formula	case	theory	remark	initial-state Ga 1s binding-energy shift (relative to its element's mean in the defect-free film) [eV]	initial-state Ga 1s binding-energy shift (relative to the same atom without the defect) [eV]
Ga2O3 (amorphous)	Ga atom (bonded to 4 O; 2.76 Å from the defect) at an O vacancy holding one H (charge -1; as H on metal; the missing O was bonded to 3 Ga; nearest metals Ga at 1.7 Å, Ga at 1.9 Å, Ga at 2.3 Å, Ga at 3.4 Å and Ga at 3.6 Å)	r²SCAN	not checked against measurements; a learned potential made the glass; metals trap two of the electrons, and in HSE06 such forms are almost never as stable as charge +1; without the cell's charged background, about 0.2 eV higher per unit of positive charge; with the core hole its sign may differ	0.01	0.07
amorphous 2:1:1 indium-gallium-zinc oxide	Ga atom (bonded to 4 O; 3.71 Å from the defect) at an O vacancy (charge 0; the missing O was bonded to 3 In and 1 Zn; nearest metals Zn at 1.8 Å, In at 1.9 Å, In at 2.1 Å, In at 2.2 Å and In at 3.6 Å)	r²SCAN	not checked against measurements; a learned potential made the glass; includes a lasting rearrangement of the glass; with the core hole its sign may differ	-0.47	-0.07
InGaZnO4 (amorphous)	Ga atom (bonded to 4 O; 3.80 Å from the defect) at an O vacancy (charge 0; the missing O was bonded to 3 In and 1 Ga; nearest metals In at 1.5 Å, In at 2.1 Å, Ga at 2.5 Å, In at 2.8 Å and Ga at 3.5 Å)	r²SCAN	not checked against measurements; a learned potential made the glass; with the core hole its sign may differ	-0.10	-0.03
amorphous InGaO_x (In/Ga = 1/5)	Ga atom (bonded to 4 O; to 5 O without the defect; 2.69 Å from the defect) at interstitial H (charge -1; as a hydroxyl; nearest metals Ga at 2.4 Å, Ga at 2.7 Å, In at 2.7 Å, Ga at 2.9 Å and Ga at 3.6 Å)	r²SCAN	not checked against measurements; a learned potential made the glass; metals trap two of the electrons, and in HSE06 such forms are almost never as stable as charge +1; includes a lasting rearrangement of the glass; without the cell's charged background, about 0.2 eV higher per unit of positive charge; with the core hole its sign may differ	0.57	0.65